A surface Hf atom (bonded to 6 O and N, and to F of the adsorbate; 1.4 Å below the adsorbate-free surface's top heavy atom) beside reacted XeF2 (split into Xe (with no bond to the surface) and 2 × F (on Hf)) on aminated m-HfO2(001) with 3.8 bridging NH2/nm² and 3.8 bridging OH/nm² (adsorbed at an areal density of 0.95/nm²) was studied in HSE06 ΔSCF on r2SCAN+rVV10 geometries (remark: its lab check passed, but had no case like this; the surface is metastable, as it has a lower form; its calibration, in a metal, may not carry over; other products may be lower; less sure for a transition metal in a compound), where its BE(Hf 4f7/2) relative to E_vac of the surface prior to adsorption (single-line experimental calibration) equals 21.00 eV.